Computed values

gaseous WCl4(OiPr)2, name: tetrachlorodiisopropoxotungsten; ωB97X-D3(BJ); net Hirshfeld charge on the W atom: 0.67 e; algebraically smallest Hirshfeld charge of an individual chlorine atom: -0.19 e; highest q_Hirshfeld among the Cl atoms: -0.15 e; Hirshfeld charge on each isopropoxo ligand: 0.00 e